DFT results

We ran DFT (LDA) on a substitutional Ag impurity at the Si site (AgSi) in chalcopyrite CdSiAs2 (1 of 8 replaced) and found that its calculated energy gap between occupied and unoccupied states is 0.000 eV.

When a substitutional Fe impurity at the In site (FeIn) (site 4 of 4) in In6NP5 (space group Pmm2) (1 of 12 replaced) is calculated with DFT-PBEsol (remark: doubtful: the moment doesn't fit the electron count, so bands are partly filled on this k-mesh), the calculated energy gap between occupied and unoccupied states is 0.000 eV.

When AlGa3AsSb3 (space group P1) is calculated with DFT-PBEsol, the calculated energy gap between occupied and unoccupied states is 0.000 eV.

When a neutral native Mg interstitial (Mg_i) in Pb5Mg2Se7 (space group P-1) (28 atoms/cell) is calculated with DFT-HSE06, the calculated energy gap between occupied and unoccupied states is 0.000 eV.